DFT results

r2SCAN run on Pd2Si (space group P-62m), free-standing 1.25 nm thick (0001) film, 7 atomic layers, both faces Pd/Si-terminated and cut 1.75 Å above the next Pd/Si layer finished: g(E_F), electronic density of states per atom at the Fermi level = 0.104 states/(eV atom)
PBEsol on rescaled r²SCAN geometries run on OsSi (space group Pm-3m), free-standing 0.21 nm thick (110) film, 1 atomic layer finished: g(E_F), electronic density of states per atom at the Fermi level = 0.920 states/(eV atom)
LDA on PBEsol geometries run on molybdenum (space group Im-3m), randomly distributed In_Mo substitutional defects, 3.0 defects per 100 lattice sites finished: g(E_F), electronic density of states per atom at the Fermi level = 0.57 states/(eV atom)
PBEsol on rescaled r²SCAN geometries run on platinum dialuminide (space group Fm-3m), freestanding NW (wire axis ∥ [100], D = 0.47 nm), 6 atoms per unit cell, composition Al4Pt2 finished: g(E_F), electronic density of states per atom at the Fermi level = 0.447 states/(eV atom)
RPBE on rescaled r²SCAN geometries run on copper dialuminide (space group I4/mcm), free-standing (100) slab, 0.8 nm thick,, 8 atomic layers, Al termination on both faces, as-cut d_12 = 1.09 Å to the subsurface Al layer, ordered H overlayer on the top face, coverage 3.5 atoms nm⁻² finished: density of states at the Fermi energy per conductor atom = 0.357 states/(eV atom)
r2SCAN run on nickel monoaluminide (space group Pm-3m), free-standing (110) slab, 5.06 nm thick,, 25-layer slab finished: g(E_F), electronic density of states per atom at the Fermi level = 0.402 states/(eV atom)
r2SCAN run on scandium trialuminide (space group Pm-3m), free-standing (111) slab, 3.07 nm thick,, 13 atomic layers thick, top surface covered by an ordered fluorine overlayer at 3.5 atoms nm⁻² finished: density of states at the Fermi energy per conductor atom = 0.327 states/(eV atom)
PBEsol + non-self-consistent spin-orbit coupling on rescaled r²SCAN geometries run on hafnium disilicide (space group Cmcm), freestanding NW (wire axis ∥ [001], D = 0.82 nm), 12 atoms per unit cell, composition Hf4Si8 (remark: functionals differ widely on its moments) finished: g(E_F), electronic density of states per atom at the Fermi level = 0.885 states/(eV atom)
r²SCAN on PBEsol geometries run on a-Rh65Ti35, melt-quench model (remark: one sample is partly crystalline; a learned potential made the glass) finished: electronic DOS N(ε_F) per atom = 0.63 states/(eV atom)
PBEsol on rescaled r²SCAN geometries run on molybdenum disilicide (space group I4/mmm), free-standing (101) slab, 1.19 nm thick,, atomic layers: 12, termination: Si on Mo (both surfaces), as-cut outer layer spacing: 0.99 Å, adsorbate: O (ordered, top surface), coverage: 7.4 atoms/nm² finished: density of states at the Fermi energy per conductor atom = 0.662 states/(eV atom)
r²SCAN on PBEsol geometries run on Sc2Al (space group P63/mmc), random vacancies on the Sc sublattice, defect-to-lattice-site ratio 5.9:100, corresponding to 9% of the scandium positions (remark: many defects may have changed form on relaxing) finished: g(E_F), electronic density of states per atom at the Fermi level = 0.90 states/(eV atom)
LDA on PBEsol geometries run on tungsten (space group Im-3m), randomly distributed Cl_W substitutional defects, 12.0 defects per 100 lattice sites (remark: the lattice partly rebuilt itself on relaxing) finished: g(E_F), electronic density of states per atom at the Fermi level = 0.51 states/(eV atom)
PBEsol on rescaled r²SCAN geometries run on ScAl (space group Pm-3m), freestanding NW (wire axis ∥ [110], D = 0.45 nm), 4 atoms per unit cell, composition Al2Sc2 (remark: functionals differ widely on its moments) finished: smeared DOS at E_F (Fermi level inside the gap) = 0.103 states/(eV atom)
RPBE on rescaled r²SCAN geometries run on Al2Sc (space group Fd-3m), freestanding NW (wire axis ∥ [110], D = 0.46 nm), 5 atoms per unit cell, composition Al3Sc2 finished: g(E_F), electronic density of states per atom at the Fermi level = 1.18 states/(eV atom)
LDA on PBEsol geometries run on niobium (space group Im-3m), randomly distributed C interstitials, 6.0 defects per 100 lattice sites finished: g(E_F), electronic density of states per atom at the Fermi level = 1.2 states/(eV atom)
PBEsol on rescaled r²SCAN geometries run on Cu3Al (space group Pmmn), free-standing (100) slab, 0.84 nm thick,, a shorter than b, 4 atomic layers finished: g(E_F), electronic density of states per atom at the Fermi level = 0.370 states/(eV atom)
LDA on PBEsol geometries run on amorphous Ru36Al54N10, melt-quenched (remark: a learned potential made the glass) finished: electronic DOS N(ε_F) per atom = 0.45 states/(eV atom)
PBEsol run on nickel monosilicide (space group Pnma), randomly distributed Hf_Si substitutional defects, defect-to-lattice-site ratio 3.1:100, corresponding to 6% of the silicon positions (remark: many defects may have changed form on relaxing) finished: g(E_F), electronic density of states per atom at the Fermi level = 0.30 states/(eV atom)
LDA on PBEsol geometries run on cobalt disilicide (space group Fm-3m), randomly distributed In_Si substitutional defects, defect-to-lattice-site ratio 2.9:100, corresponding to 4% of the silicon positions finished: g(E_F), electronic density of states per atom at the Fermi level = 0.37 states/(eV atom)
r2SCAN run on Os2Al3 (space group I4/mmm), free-standing 1.27 nm thick (101) film, 21 atomic layers, both faces Al-terminated and cut 0.59 Å above the next Al layer (remark: magnetic here, unlike the bulk, perhaps spuriously; functionals differ widely on its moments) finished: g(E_F), electronic density of states per atom at the Fermi level = 0.295 states/(eV atom)
PBEsol on rescaled r²SCAN geometries run on PtAl (space group P213), free-standing (100) slab, 1.22 nm thick,, 10-atomic-layer slab, both surfaces Al/Pt-terminated and cut 0.92 Å above the next Al/Pt layer, ordered F adlayer on the top surface at 4.2 atoms/nm² finished: density of states at the Fermi energy per conductor atom = 0.235 states/(eV atom)
r²SCAN on PBEsol geometries run on titanium disilicide (space group Fddd), randomly distributed W_Ti substitutional defects, defect-to-lattice-site ratio 6.2:100, corresponding to 19% of the titanium positions finished: g(E_F), electronic density of states per atom at the Fermi level = 0.22 states/(eV atom)
RPBE on rescaled r²SCAN geometries run on Nb3Al (space group Pm-3n), free-standing 0.59 nm diameter [100] nanowire, 8 atoms per repeat, as Al2Nb6 (remark: functionals differ widely on its moments) finished: g(E_F), electronic density of states per atom at the Fermi level = 1.19 states/(eV atom)
PBEsol run on ruthenium aluminide (space group Pm-3m), randomly distributed Zn_Ru substitutional defects, defect-to-lattice-site ratio 11.8:100, corresponding to 24% of the ruthenium positions finished: g(E_F), electronic density of states per atom at the Fermi level = 0.30 states/(eV atom)
LDA on PBEsol geometries run on Co2Si (space group Pnma), antisite disorder, long-range order parameter 0.91, where 1 is ordered and 0 random, begun with parallel moments (remark: any ferromagnetism of this host is weak, and may not be real) finished: g(E_F), electronic density of states per atom at the Fermi level = 0.87 states/(eV atom), energy per atom relative to the perfect crystal = 0.061 eV atom⁻¹
LDA on PBEsol geometries run on YAl (space group Cmcm), random vacancies on the Y sublattice, defect-to-lattice-site ratio 6.2:100, corresponding to 12% of the yttrium positions (remark: even the perfect host changes shape in PBEsol, so it may not keep this structure; the lattice partly rebuilt itself on relaxing; a cell changed shape, which a film might not allow) finished: g(E_F), electronic density of states per atom at the Fermi level = 0.91 states/(eV atom)
r²SCAN on PBEsol geometries run on titanium nitride (space group Fm-3m), randomly distributed W_Ti substitutional defects, defect-to-lattice-site ratio 2.9:100, corresponding to 6% of the titanium positions finished: g(E_F), electronic density of states per atom at the Fermi level = 0.39 states/(eV atom)
RPBE on rescaled r²SCAN geometries run on hafnium nitride (space group Fm-3m), freestanding NW (wire axis ∥ [111], D = 0.61 nm), 20 atoms per unit cell, composition Hf10N10 (remark: partly reconstructed from the ideal cut; another spin state competes) finished: smeared DOS at E_F (Fermi level inside the gap) = 0.0301 states/(eV atom)
RPBE on rescaled r²SCAN geometries run on PdSi (space group Pnma), free-standing 0.97 nm diameter [100] nanowire, 28 atoms per repeat, as Pd14Si14 (remark: partly reconstructed from the ideal cut) finished: g(E_F), electronic density of states per atom at the Fermi level = 0.249 states/(eV atom)
r2SCAN run on Re (space group P63/mmc), free-standing 0.48 nm thick (10-10) film, 4 atomic layers, both faces Re-terminated and cut 0.80 Å above the next layer finished: g(E_F), electronic density of states per atom at the Fermi level = 0.775 states/(eV atom)
PBEsol run on Ni2Al3 (space group P-3m1), randomly distributed O interstitials, 3.0 per 100 lattice sites, begun near sites of Ni, with those atoms pushed between the sites instead (remark: not fully relaxed) finished: g(E_F), electronic density of states per atom at the Fermi level = 0.31 states/(eV atom)
LDA on PBEsol geometries run on titanium monosilicide (space group Pnma), randomly distributed F_Si substitutional defects, defect-to-lattice-site ratio 6.2:100, corresponding to 12% of the silicon positions (remark: many defects may have changed form on relaxing) finished: g(E_F), electronic density of states per atom at the Fermi level = 0.48 states/(eV atom)